1. beta-brass (CuZn) [Pm-3m], -1.2% biaxial strain in the (110) plane: vdW-DF-cx electronic DOS in a window of about ±0.2 eV centered on the Fermi energy 0.236 states/eV per atom, average band velocity magnitude at E_F 13.15 10⁵ m/s, energy relative to the unstrained structure 3.772 meV atom⁻¹, mean in-plane stress (negative in compression) -4.109 GPa
2. TaSnS4, sheet, +2.4% biaxial strain in its plane: r2SCAN electronic DOS in a window of about ±0.2 eV centered on the Fermi energy 0.381 states/eV per atom